- PdK2BrF3 in #26: r2SCAN+rVV10 energy of formation -2.13 eV per atom
- AlRbH4 in #141: r2SCAN energy of formation -0.28 eV per atom
- ThMnPdGe2 in I-4m2: r2SCAN energy of formation -0.72 eV per atom
- Sr8Fe2O7N2 in C2/m: r2SCAN energy of formation -2.27 eV per atom
- TiCaBaO4 in #12: PBE energy of formation -2.98 eV per atom
- TlKI2 in #141: r2SCAN energy of formation -1.23 eV per atom
- N4S4O3 in #42: r2SCAN+D4 energy of formation 0.21 eV per atom
- CuPt2Li in #194: r2SCAN energy of formation -0.39 eV per atom